Computed values

| Compound | Space group | Case | Method | Remark | Result |
|---|---|---|---|---|---|
| bulk cubic P-43m ZrO2 | - | - | r2SCAN on r2SCAN+rVV10 geometries | not checked against measurements | energy above the bulk monoclinic (P21/c) polymorph 112.2 meV per cation |
| [Ir(NH3)4(H2O)2]³⁺ in aqueous solution | - | octahedral, singlet | B3LYP-D4/C-PCM with no outer waters | - | shortest bond length from Ir to ammonia 2.062 Å; longest bond length from Ir to ammonia 2.099 Å; Ir–O(water) bond distance 2.122 Å |
| ion-pair production in the gas phase (e + AlClI → AlCl⁺ + I⁻ + e) | - | - | CCSD(T)//ωB97X-D3(BJ) | not checked against measurements | thermodynamic threshold energy at 0 K 7.79 eV |
| Σ11 (332)[1-10] symmetric tilt grain boundary in diamond-cubic C | - | - | r2SCAN meta-GGA | not checked against measurements; the work of separation may be too high; may not be converged | separation energy 6.45 J/m2 |
| gas-phase reaction BiF2 → BiF + F | - | - | ωB97M(2)//PBE0-D3(BJ) | not checked against measurements; spin-orbit coupling is treated only roughly | BDE at 298 K 363.3 kJ mol⁻¹ |
| amorphous Si3N4 surface with 4.3 NH2 nm⁻² and 4.3 NH nm⁻² | - | reaction N-H* + MoCl5 → N-MoCl4* + HCl at a full inhibitor layer of benzenethiol (bound by PhSH + NH2* → C6H5S* + NH3; 3.4 per nm²), 1.16 nm² cell, gas at 10 Pa | transition-state theory on r2SCAN+rVV10 | not checked against measurements; its edge-sharing tetrahedra may be unusually reactive; one patch of a glass that a learned potential made; the slab has a lower form; with estimated vibrations | log10 of the prefactor of the reaction from the adsorbed state in s⁻¹ at 400 °C 10.7; common logarithm of the forward reaction rate coefficient (per second, from the adsorbed state) at 400 °C -8.9 |
| methylated amorphous SiO2 with 2.8 Si-CH3/nm² and 1.4 OH/nm² (model of SiOCH) | - | reaction O-H* + SiH3Me → O-SiH2Me* + H2 (SiH3Me = methylsilane), 1.45 nm² cell, gas at 10 Pa | transition-state theory on rev-vdW-DF2//r2SCAN+rVV10 | this method missed its lab check on sticking probabilities; one patch of a glass that a learned potential made; the slab may have a lower form | log10 of the net rate per site in s⁻¹ at 150 °C, ignoring competing reactions -13.6; log10 of the net rate per site in s⁻¹ at 250 °C, ignoring competing reactions -10.9; log10 of the net rate per site in s⁻¹ at 350 °C, ignoring competing reactions -9.0; log10 of the net rate per site in s⁻¹ at 450 °C, ignoring competing reactions -7.7 |
| h-BN | P63/mmc | interstitial Ti | r2SCAN+rVV10 | the spin is unsure; a lower state may be missing | unpaired electron number in the q = +2 state 2; unpaired electron number in the q = +1 state 3; unpaired electron number in the q = 0 state 2; unpaired electron number in the q = -1 state 1; m_loc(Ti), q = +2, PAW-sphere projection 1.50 μ_B; m_loc(Ti), q = +1, PAW-sphere projection 1.98 μ_B |
| cubic cobalt aluminide | Pm-3m | freestanding 0.8 nm (110) film, 4 atomic layers, with 8.9 Cl atoms/nm² adsorbed in an ordered layer on the top face, 300 K, current along [1-10] | r2SCAN on rescaled PBEsol geometries | not checked against measurements; the adsorbed atoms are so close that they probably repel and overlap | Sharvin conductance per width GSh/W at a Fermi-level offset of -0.2 eV 4.72 G₀/nm; Sharvin conductance per width GSh/W at a Fermi-level offset of -0.1 eV 4.53 G₀/nm; Sharvin conductance per width GSh/W at a Fermi-level offset of +0.1 eV 3.49 G₀/nm; Sharvin conductance per width GSh/W at a Fermi-level offset of +0.2 eV 2.93 G₀/nm |
| dissociation of adsorbed Si2H6 into 2 adsorbed SiH3 on Rh(111) at a Cl precoverage of 6.0 nm⁻² | - | 1.01 nm² cell | harmonic transition-state theory on r2SCAN+rVV10//rev-vdW-DF2 | the same calculation in rev-vdW-DF2 missed its lab check on clean surfaces' barriers; a bond is so stretched that an adsorbate may be little more than its pieces; an adsorbed state may be short-lived; the path may rise further; only an estimate, as no saddle converged; the slab's lower magnetic state isn't used; further bonds break past the saddle | 300 °C reverse rate constant per site at unit coverages, log10(k/s⁻¹) -20.9 |
| hexagonal lanthanum oxide | P-3m1 | complex of a lanthanum vacancy and nitrogen incorporated on the oxygen sublattice, charge +2, on the O site with 4 La at 2.37 to 2.45 Å, atom: O with 3 La at 2.28 to 2.32 Å, 2.5 Å from the defect | HSE06 ΔSCF on r2SCAN geometries | such values missed their lab check | oxygen 1s core-electron binding energy minus its value at the same site in the defect-free lattice -0.35 eV; O 1s BE shift referenced to the mean over O sites in the pristine host -0.22 eV |
| polar o-phase (Pca21) HfO2 (100) film with 6 layers of metal ions and vacuum on both sides | - | polar axis c, with 2 H2O taken up on each face per 25 Å² cell | PBEsol on r2SCAN+rVV10 geometries | not checked against measurements | energy above the monoclinic bulk (space group P21/c), with H2O referenced to the free molecule at 0 K 14.0 meV per cation; energy of the parent bulk crystal relative to the bulk monoclinic (P21/c) phase 60.0 meV per cation |
| a-TiO2 with an OH site density of 4.1 sites/nm² | - | reaction [C6H5N]H* + Ru(EtCp)2 → [C6H5N]Ru(EtCp)* + EtCpH (Ru(EtCp)2 = bis(ethylcyclopentadienyl)ruthenium) at a full inhibitor layer of aniline (bound by aniline + OH* → C6H6N* + H2O; 2.7 per nm²), 1.46 nm² cell | HSE06-D3(BJ)//r2SCAN+rVV10 | not checked against measurements; one patch of a glass that a learned potential made | reaction energy before product desorption, relative to the separated reactants 0.59 eV |
| rock-salt ZrN | Fm-3m | (001) top surface, current along [110], single crystal with fully diffuse surfaces | r2SCAN + a Boltzmann size-effect model | not checked against measurements; its bulk resistivity comes from a calculation that missed its lab check; the phonons aren't converged | ρ_film (5 nm, 295 K) 19.2 μΩ·cm; ρ_film (10 nm, 295 K) 16.7 μΩ·cm; ρ_film (20 nm, 295 K) 15.4 μΩ·cm |
| decomposition of molecularly adsorbed CN to surface-bound C and N on the ruthenium (0001) face with a pre-existing N adlayer of 5.9 atoms/nm² | - | 1.02 nm² cell | harmonic transition-state theory on r2SCAN+rVV10//rev-vdW-DF2 | the same calculation in rev-vdW-DF2 missed its lab check on clean surfaces' barriers | log10 kf(200 °C) in s⁻¹ -13.3; log10 kf(300 °C) in s⁻¹ -8.8; log10 kf(400 °C) in s⁻¹ -5.6; 300 °C reverse rate constant per site at unit coverages, log10(k/s⁻¹) -3.1 |
| wurtzite aluminum nitride | - | magnesium incorporated on the aluminum sublattice, charge 0, spin 1/2, about C3v symmetry, nucleus: N with 3 Al at 1.91 Å and 1 Mg at 2.25 Å, with the most spin | PBEsol on HSE06 geometries | - | ¹⁴N Fermi contact hyperfine constant 8.78 MHz; b(¹⁴N) in A∥ = a + 2b 18.8 MHz; ¹⁴N NQCC 2.94 MHz; spin density integrated over the atom's Voronoi cell 0.403 electrons |
| bare TiN(100) | - | C atom (in C5H2F5O2; bonded to 3 F and C) of reacted hexafluoroacetylacetone (enol) (split into C5H2F5O2 (on Ti) and F (on Ti)), coverage 0.86 per nm² | RPBE ΔSCF on r2SCAN+rVV10 geometries | its lab check passed, but had no case like this; other products may be lower | C 1s core-level binding energy (CLBE, Fermi-level reference, aligned to one measured peak) 291.87 eV |
| a free-standing (0001) film of 8 cation layers cut from α (corundum, R-3c) Al2O3 | - | indexed on a 4.8 × 4.8 × 13.0 Å cell, with 1 × (O replaced by 2 Cl) on each face per 20 Å² cell | r2SCAN+rVV10 | the same calculation in HSE06 missed its lab check; the k-mesh can miss a band edge | ionisation energy I from bulk Ev (mean of top and bottom faces) 10.05 eV |
| native cobalt oxide, modelled as wurtzite CoO(0001) with 5.7 bridging OH/nm² | - | reaction [C5H7O2]* + Hf(NMe2)4 → NMe2* + [C5H7O2]Hf(NMe2)3* (Hf(NMe2)4 = tetrakis(dimethylamido)hafnium) at a full inhibitor layer of acetylacetone (enol) (bound by Hacac + OH* → C5H7O2* + H2O; 2.8 per nm²), 1.40 nm² cell | rev-vdW-DF2//r2SCAN+rVV10 | not checked against measurements; a surface atom is drawn up, over an unknown barrier; other bonds change too; this method nearly closes the oxide's gap | reaction energy before product desorption, relative to the separated reactants 0.50 eV |
| the gas-phase dissociation AlMe(OiPr) → Al(OiPr) + CH3 | - | - | ωB97M-V//ωB97X-D3(BJ) | not checked against measurements | bond cleavage energy at 0 K 1.24 eV |
| amorphous indium gallium zinc oxide with an atomic ratio of In:Ga:Zn = 2:3:1 | - | In atom (bonded to 6 O; 2.64 Å from the defect) at interstitial H (charge +1; as a hydroxyl; nearest metals Ga at 2.6 Å, In at 2.6 Å, Ga at 2.7 Å, In at 2.8 Å and In at 3.0 Å) | HSE06 on r2SCAN geometries | such values missed their lab check, which had only other elements; a learned potential made the glass | indium-115 quadrupolar coupling C_Q 201 MHz |
| Mo(CO)2(N2)⁻(g) → Mo(CO)(N2)⁻(g) + CO(g) | - | - | ωB97M-V//ωB97X-D3(BJ) | not checked against measurements; the double hybrid and the other functionals disagree; a ground state's spin is unsure; spin-contaminated | 0 K dissociation energy 2.24 eV |
| gas-phase dissociative ionization e⁻ + Ta(NtBu)(OH)3 → Ta(OH)3 + NtBu⁺ (rearranged) + 2 e⁻ | - | - | ωB97M-V//ωB97X-D3(BJ) | not checked against measurements | thermodynamic threshold energy at 0 K 11.75 eV |
| reaction Al(Me-amd)Cl* → Al(Me-amd)* + Cl* on Al-terminated θ-CuAl2(001) | - | Me-amd: N,N'-dimethylacetamidinate | harmonic transition-state theory on optB88-vdW//rev-vdW-DF2 | the same calculation in rev-vdW-DF2 missed its lab check on barriers | log10 kf(200 °C) in s⁻¹ 4.5; log10 kf(300 °C) in s⁻¹ 6.0; log10 kf(400 °C) in s⁻¹ 7.0; 300 °C reverse rate constant per site at unit coverages, log10(k/s⁻¹) 9.1 |
| amorphous In-Ga-Zn oxide (In:Ga:Zn = 3:1:2) | - | Zn atom (bonded to 5 O; to 4 O without the defect; 2.15 Å from the defect) at an O vacancy (charge +2; the missing O was bonded to 2 In and 2 Zn; nearest metals Zn at 2.1 Å, In at 2.4 Å, In at 2.5 Å, Zn at 2.5 Å and In at 3.2 Å) | LAK on r2SCAN geometries | such values missed their lab check; a learned potential made the glass | QCC C_Q for Zn-67 13.9 MHz |
| Σ13 (320)[001] symmetric tilt grain boundary in rock-salt TaC | - | - | LAK + Landauer transport | the same calculation in r2SCAN missed its lab check on pure metals' clean boundaries | specific resistance (resistance × area) 1.36 fΩ m²; average probability of electron reflection 59.3 %; Landauer conductance per unit area 0.4364 ×10¹⁵ S/m² |
| In-doped layered hexagonal GaN (8.33% of cation sites, layers held flat) | - | stress-free, one quasi-random Ga44In4N48 cell | DFT-LDA | not checked against measurements | energy referenced to the wurtzite polymorph 471.0 meV per formula unit |
| gaseous OEt | - | name: ethoxyl radical | r2SCAN-D4//ωB97X-D3(BJ) | this method's mean absolute error is over its lab check's limit; a structure keeps a stray imaginary mode | adiabatic electron affinity (AEA) 1.50 eV |
| CuAl | C2/m | Si on Cu's site, the 4i Cu site whose nearest neighbor is Al at 2.38 Å, cell with β = 125° | r2SCAN meta-GGA | not checked against measurements | ΔEf relative to the most stable Si site (Cu-rich limit set by E_f = 0 for a native defect) 0.98 eV; ΔEf relative to the most stable Si site (Al-rich limit set by E_f = 0 for a native defect) 0.25 eV; formation energy above that of the most favorable Si site, for chemical potentials at the middle of their allowed range 0.53 eV |
| the gas-phase reaction Ru(nacnac)3 → Ru(nacnac)2 + nacnac | - | nacnac: N,N'-dimethyl-2,4-pentanediiminato | a collision-limit estimate on ωB97M-V//PBE0-D3(BJ) | not checked against measurements; a ground state's spin is unsure | log10 of the upper-bound first-order rate constant (s⁻¹) in the high-pressure limit at 200 °C -13.8; log10 of the upper-bound first-order rate constant (s⁻¹) in the high-pressure limit at 300 °C -7.4; log10 of the upper-bound first-order rate constant (s⁻¹) in the high-pressure limit at 400 °C -3.0 |
| Cl adatom on Mo(111) | - | - | rev-vdW-DF2 | - | change in zero-point energy upon adsorption 0.02 eV; Bader net charge Q_ads -0.63 e; ΔΦ_ads at an area of 1.2 nm² per adsorbate 0.05 eV; harmonic ν_max of the adsorbate 237 1/cm |
| C2H5* → C2H4* + H* on the Si-terminated NiSi2(111) surface | - | - | rev-vdW-DF2 | this method missed its lab check | barrier height from the adsorbed reactant to the transition state 1.76 eV |